Simulation summary

Within rev-vdW-DF2, Hf(NMe2)4 adsorbed on bare NiSi(010), in the setting Pnma, whose b is the shortest axis (coverage 0.44 per nm², intact) (remark: partly dissociated, with a bond stretched by over 18%; the thin slab distorts; the surface is metastable, as it has a lower form) is found to have a shortest bond from adsorbate Hf to surface Ni of 2.98 Å.